DFT results

compound & symmetry & system & functional & remark & result \\
\hline
rutile TiO2 & P42/mnm & Mg on Ti's site next to a vacancy of O, charge -1, spin 1/2, about C1 symmetry, nucleus: Ti with 6 O at 1.88 to 2.02 Å, 2.93 Å from the atom with the most spin & r2SCAN on HSE06 geometries & hardly checked against measurements for such a metal; much of the isotropic part may be the PAW potential's error; the orbital term is left out, and may be large; in a test radical the isotropic part was over 25% off the all-electron value & A$_{iso}$(⁴⁷Ti) 0.02 MHz \\
monoclinic ZrO$_2$ & No. 14 & $\mathrm{Pt_{Zr}}$ center, charge -3, spin 1/2, about C1 symmetry, nucleus: Zr with 7 O at 2.08 to 2.31 Å and 1 Pt at 2.79 Å, 2.79 Å from the atom with the most spin & r2SCAN on HSE06 geometries & hardly checked against measurements for such a metal; this charge is never the stable one; the isotropic part lacks core polarization; in a test radical the isotropic part was over 25% off the all-electron value & axial hyperfine parameter b of ⁹¹Zr (defined by A∥ = a + 2b) -0.48 MHz \\
monoclinic HfO2 & P21/c & Sr on Hf's site next to Zr on Hf's site, charge -1, spin 1/2, about C1 symmetry, nucleus: Hf with 7 O at 2.02 to 2.42 Å, 2.03 Å from the atom with the most spin & PBEsol on HSE06 geometries & the isotropic part lacks core polarization & isotropic hyperfine coupling constant of ¹⁷⁷Hf -16.8 MHz; axial part (A∥ − A$_{iso}$)/2 of the ¹⁷⁷Hf hyperfine tensor -0.70 MHz \\
wurtzite AlN co-doped with Ca (8.33% of cation sites) and Zr (8.33% of cation sites) & - & (0001) film, -1% biaxial strain, one Al$_{40}$Ca$_4$Zr$_4$N$_{48}$ SQS, lowest-barrier unconstrained switching path found, 48 f.u. & r2SCAN+rVV10 & - & volume per cation site at the transition state 22.44 Å³; (c/a)_TS 1.620; calculated energy band gap (at the transition state) 2.8 eV \\